Compound	Symmetry	Case	Method	Remark	Result
a-InGaZnO4 (cooling rate 270 K/ps)	-	Ga atom (bonded to 4 O; 2.84 Å from the defect) at an O vacancy holding two H (charge 0; as two H on metals; the missing O was bonded to 2 In and 1 Ga; nearest metals Ga at 1.8 Å, In at 2.3 Å, Zn at 2.8 Å, In at 2.9 Å and Zn at 3.5 Å)	r²SCAN	not checked against measurements; a learned potential made the glass; includes a lasting rearrangement of the glass; with the core hole its sign may differ	Ga 1s binding energy shift without final-state effects, relative to the Ga average in the defect-free film -0.04 eV; Ga 1s binding energy shift without final-state effects, relative to the same atom in the absence of the defect 0.06 eV
excess nitrogen atom in a-Ta36Si14N50	-	in one cell, at the most stable site, with nearby atoms Si 1.76, Ta 2.03, Ta 2.10, Ta 2.25 Å away, without zero-point energy	PBEsol on rescaled r²SCAN geometries	not checked against measurements; the glass itself settled at a site, which makes this unsure; a learned potential made the glass	absorption energy per atom at the most stable site relative to N2 gas -1.68 eV
amorphous SiO2 containing 1.4 free OH per nm²	-	ligand transfer O* + SOCl2 → O-SOCl* + Cl*, which hands Cl to a top Si atom (originally bonded to 4 O), in-plane supercell area: 1.45 nm2	ωB97M-V//r²SCAN+rVV10	not checked against measurements; one patch of a glass that a learned potential made; the barrier may be largely the molecule's release from another site; the site is in a strained three-membered ring; the surface is metastable, as it has a lower form	forward activation barrier starting from the adsorbed reactant 1.90 eV; ETS relative to the separated reactants 1.07 eV; reverse barrier 2.53 eV; largest cumulative energy rise between any state and a later one on the reaction pathway 1.90 eV
reaction MoO(NH3)* → MoO(NH2)* + H* on β-Mo2N(001)	-	-	non-spin-polarized r²SCAN+rVV10//rev-vdW-DF2	the same calculation in rev-vdW-DF2 missed its lab check; these minima needn't be the lowest	activation barrier of the forward step, referenced to the local minimum just before the saddle point 0.312 eV; reverse barrier height measured from the first local minimum past the saddle point 1.709 eV
otherwise hydrogen-saturated 2×1 silicon (001) surface	-	band of the bend of GeH bonded to two Si (the lower in wavenumber of 2 such; one mode per cell) at the reacting site after the step Cl* + H* → HCl(g) (with both atoms from the first of two neighbouring top atoms that aren't dimerised (SiH-Cl and GeH-H); each site atom also has an outer H), slab model with a cell area of 2.4 nm²	rev-vdW-DF2	not checked against measurements; the product may have lower forms	IR band intensity per simulation cell (electric field along the surface normal) 0.0 km/mol
polar o-phase of HfO2 (Pca2₁)	-	(001)-oriented film, -3% biaxial strain	r²SCAN+rVV10	-	effective number of nearest neighbors of Hf 6.8; average length of bonds to Hf 2.107 Å; effective number of nearest neighbors of O 3.4; average length of bonds to O 2.104 Å
MoOF4 on B/Mo(110) at an B precoverage of 23.2 atoms/nm²	-	periodic surface cell of 1.12 square nanometres	rev-vdW-DF2	-	maximum Mo–F bond distance in the adsorbate 1.87 Å; Mo–O bond distance in the adsorbate 1.67 Å
plasma-free ALD of Rh metal on Rh(211) with [RhCl(CO)2]2 and H2	-	doses: 10 Pa for 2 s then 100 Pa for 10 s, with 5 s purges	a mean-field microkinetic model on optB88-vdW//rev-vdW-DF2 (worse than guessing on published processes)	this model missed its lab check; every site acts as a step edge in the model; the model has no sink for the precursor's carbon, so any that stays limits growth; no sign that the precursor is stable	ALD window upper limit (scan range 50–400 °C) 200 °C
amorphous hydrogenated silicon carbonitride (a-SiCN:H) containing 21 at.% hydrogen (Si46N32C26H28 model)	-	one Ne atom, migration bottleneck in a single cell, within a ring of 6 Si, 3 C and 3 N, nearest atom of the unperturbed glass 1.47 Å from the center, Ne–H the shortest contact at 1.87 Å	PBE0-D3(BJ) on r²SCAN+rVV10 geometries	not checked against measurements; the glass is a bond-switching model	ETS − E_gas for permeation (TS: highest point of the easiest path through the glass, gas: free-gas reference state) 2.05 eV; migration energy Em (deepest site to the peak of the lowest-barrier path across the glass) 2.09 eV
the gas-phase dissociation Ga(hfac) → Ga + hfac	-	hfac: hexafluoroacetylacetonato	ωB97M-V//ωB97X-D3(BJ)	not checked against measurements	D_0 4.58 eV
clean (0001) surface of ruthenium	-	band of the C-C stretch of CH3 bonded to C (mixed with the skeletal bend at Ru bonded to C and 9 Ru; one mode per cell) at the reacting site before the step Et* + H* → C2H6 (earlier: C2H6 dissociates at a bond to H), slab model with a cell area of 1.0 nm²	r²SCAN+rVV10	-	average interatomic distance in the bonds that stretch 1.535 Å; interatomic force constant along the bond axis, from the Cartesian Hessian 15.5 eV/Å²; contrib. of named motion to band 61 %
amorphous Si3N4 with surface densities of 4.3 NH2 and 4.3 NH per nm²	-	bis(cyclopentadienyl)dihydridomolybdenum adsorbed on a full inhibitor layer of acetylacetone (enol) (bound by Hacac + NH2* → C5H7O2* + NH3; 3.4 per nm²), less one molecule per cell,, 1.16 nm² periodic slab model	optB88-vdW//r²SCAN+rVV10	not checked against measurements; one patch of a glass that a learned potential made; the slab has a lower form	adsorption energy of the intact molecule, negative when bound -0.93 eV
amorphous indium gallium oxide (In:Ga = 1:2 in atomic ratio) with interstitial oxygen	-	site that at defect charge 0 hosts a peroxo group, with two O–Ga bonds of 1.91 and 1.94 Å from one O and two of 1.99 and 2.03 Å from the other	HSE06	a learned potential made the glass; not checked against measurements, and a related check on crystals missed; a single hole may be bound too weakly; one site in one model	(0/−) defect level below the bottom of the conduction band 0.54 eV; (−/2−) defect level below the bottom of the conduction band 1.46 eV; acceptor ionization energy (0/−) 2.42 eV; (−/2−) defect level above the top of the valence band 1.50 eV
cubic ruthenium aluminide	Pm-3m	molybdenum atoms randomly occupying aluminum lattice sites, 24% of Al sites, equivalent to 11.8 per 100 total lattice sites	r²SCAN on PBEsol geometries	-	Fermi-level DOS per atom 0.33 states/(eV atom)
reaction acac* → CH3C(O)CHC(CH2)O* + H* on Sc/Si-terminated ScSi(010) (axes c < a < b)	-	acac: acetylacetonate	optB88-vdW//rev-vdW-DF2	the same calculation in rev-vdW-DF2 missed its lab check; the program warned about an electronic state	intrinsic activation energy of the surface step, from the adsorbed reactant 0.60 eV
AlCl3 on unpassivated, bare Ir(111)	-	adsorbed as the whole molecule, 0.98 per square nanometre	rev-vdW-DF2	the same calculation in r2SCAN+rVV10 missed its lab check	adsorption energy with respect to 1/2 Al2Cl6(g) -1.32 eV
Σ83 (735)[11-2] symmetric tilt grain boundary in diamond-cubic Ge	-	-	HSE06	not checked against measurements; may depend on the cell's size	separation energy 1.57 J m⁻²
OH-functionalized 4H-SiC(0001) with one group per top-layer Si atom	-	band of the symmetric C-H stretch of CH3 bonded to Si (3 modes per cell) at the reacting site after the step O-H* + SiMe3(NMe2) → O-SiMe3* + HNMe2, slab model with a cell area of 1.0 nm²	r²SCAN+rVV10	an idealized termination; the product may have lower forms	intensity-weighted mean harmonic frequency 3019 cm-1; anharmonic frequency (Morse estimate) 2891 cm-1; harmonic wavenumber after deuteration (H → D) 2171 cm-1
Si2N2O	Cmc21	Fe on Si's site, charge -2, spin 2, about C1 symmetry, nucleus: Si with 1 O at 1.64 Å and 3 N at 1.64 to 1.75 Å, 3.04 Å from the atom with the most spin	DD-PBE0 on HSE06 geometries	the isotropic part lacks core polarization	²⁹Si isotropic hf coupling (Axx + Ayy + Azz)/3 1.94 MHz; silicon-29 dipolar hyperfine coupling constant (A∥ − A_iso)/2 -0.48 MHz
Ti3Al	P63/mmc	randomly placed Ti vacancies, 6.2 per 100 lattice sites, or 8% of the Ti sites, atoms at rest, averaged over directions	r²SCAN + Kubo-Greenwood on PBEsol geometries	not checked against measurements; unreliable and perhaps mostly an artifact, as the method gives even the perfect crystal a sizable resistivity; the host has few or slow carriers, so it may be off severalfold	ρ_res 191 μΩ·cm; ratio of residual resistivity ρ0 to defect content 31 μΩ cm per % of sites
bare tungsten(110)	-	reaction Hf(NMe2)4 → C8H23HfN4* + H* (by C-H scission; Hf(NMe2)4 = tetrakis(dimethylamido)hafnium) at a full inhibitor layer of 1,3-diisopropylimidazol-2-ylidene (bound by IiPr → C9H15N2* + ½ H2; 1.3 per nm²), less one molecule per cell,, 1.48 nm² periodic slab model	optB88-vdW//r²SCAN+rVV10	not checked against measurements; its electronic state is in doubt	final-state energy with products adsorbed, relative to reactants at infinite separation -3.07 eV
surface reaction NiI2_ads → NiI_ads + I_ads on NiAl(110), Al/Ni termination	-	-	RPBE//rev-vdW-DF2	-	intrinsic activation energy of the surface step, from the adsorbed reactant 0.47 eV
otherwise uncovered Si0.75Ge0.25(001)-2×1, commensurate with the silicon lattice at −1.0% strain	-	reaction Cl* + H* → HCl(g) (recombinative desorption) at neighbouring atoms of two dimers in one row (Ge-Cl and Ge-H), 2.36 nm² simulation cell	r²SCAN+rVV10	one random arrangement of the alloy; the saddle may be that of another motion	zero-point correction to the activation barrier -0.03 eV
w-Zn0.67Mg0.33O with 12.5% Y and 6.25% compensating vacancies on the cation sublattice	-	stress-free, Zn23Mg16Y6O48 SQS supercell, one configuration	LDA	not checked against measurements	ε11^S (static, ⊥ c) 8.65; static dielectric constant along c at fixed strain 11.53